Formula; Space group; Case; Functional; Remark; Result
zinc-blende AlP; F-43m; +2.4% uniaxial strain along [111]; r2SCAN+D3(BJ)-ATM; -; "ΔE vs. the undeformed cell 5.875 meV/atom; stress along the uniaxial loading direction (positive for tension) 3.860 GPa"
Nb3VC2N2; Pmm2; -; PET-OMat-S (machine-learned potential); -; wavenumber of the lowest-lying optical phonon at the Brillouin zone centre (negative if imaginary) 106.3 cm-1
Mg4 S7 Se1 Zn4; P3m1; -; r²SCAN; -; harmonic average of the effective mass of holes over crystal directions 0.703 m_0
Al2 As1 Ga1 In1 Sb3; Pm; -; PET-MAD-S 1.6 (machine-learned potential); -; incompressibility 52 GPa
Bi2 Cs2 Mg1 Sr1; P-4m2; -; HSE; -; calculated band gap 1.06 eV
Al1 As1 In1 P1; P3m1; -; HSE; -; calculated minimum vertical band gap 2.058 eV
NiSi2; Fm-3m; +1% uniaxial strain along [110]; GFN1-xTB (tight binding); without LO-TO splitting; top zone-centre optical mode 209 cm-1
O2 Sr1; Cmcm; -1% uniaxial strain along [100]; GGA-PBEsol; -; ε_s 6.9
tetragonal CsAgCl2; -; -; LDA; -; calculated minimum vertical band gap 2.777 eV
Au1 F6 Rb1; R-3; -; LDA; -; harmonic average of the effective mass of holes over crystal directions 4.420 m_0
Ta4Se3S5; P3m1; -; HSE06+D3(BJ); -; calculated band gap 0.00 eV
Ga1 H6 Y1; R-3m; -; HISS; -; wavenumber of the lowest-lying optical phonon at the Brillouin zone centre (negative if imaginary) -625.5 cm-1